Calculated properties

Calculations on the reaction O-VO(OiPr)2* + H2O + H2O → O-VO(OH)(OiPr)* + iPrOH + H2O (co-reactant's ligand exchange; following O-H* + VO(OiPr)3 → O-VO(OiPr)2* + iPrOH; the grafted V is bonded to one O of the surface) on α-cristobalite SiO2(101) with 4.9 single silanols per nm² (1.63 nm² cell) with r2SCAN+rVV10 yield a Bader charge of the reacting V atom at the transition state of 2.29 e.